r²SCAN predicts that a Bi atom occupying a Pb lattice site (Bi_Pb) (site 4 of 4) in MgPb4S2Se3 [Cm] (1/12 substitution) has a unit-cell parameter a of 7.162 angstrom, a cell length b of 4.199 angstrom, a unit-cell edge length c of 17.79 angstrom, a mean dopant–neighbour distance over the 6 closest atoms of 2.913 angstrom and a ΔV_atom/V_atom of -0.160 %.
r²SCAN predicts that a Cl atom occupying a B lattice site (Cl_B) in YPt6B2 (yttrium platinum boride) [P-31m] (1/6 substitution) has a unit-cell parameter a of 5.552 angstrom, a unit-cell edge length c of 5.490 angstrom, a mean dopant–neighbour distance over the 6 closest atoms of 3.003 angstrom and a ΔV_atom/V_atom of -0.472 %.